{"compound": "SnGe4C", "space_group": "I-4m2", "method": "PBEsol", "D(E) averaged from about 0.4 eV below to about 0.4 eV above EF [states/eV per atom]": 0.243}